Computed values

Sn2In3Fe2Hf4 (P2/m) | r2SCAN | electrons per atom (filled shells, In 5p) 2.2 | band centre from the Fermi level (filled shells, In 5p) -3.33 eV | electrons per atom (filled shells, Sn 5s) 1.3 | band centre from the Fermi level (filled shells, Sn 5s) -7.89 eV | electrons per atom (filled shells, Sn 5p) 2.8 | band centre from the Fermi level (filled shells, Sn 5p) -3.44 eV
ZnBa5 (P4/mmm) | r2SCAN | electrons per atom (filled shells, Ba 5p) 6.0 | band centre from the Fermi level (filled shells, Ba 5p) -14.69 eV | electrons per atom (filled shells, Zn 3d) 10 | band centre from the Fermi level (filled shells, Zn 3d) -7.12 eV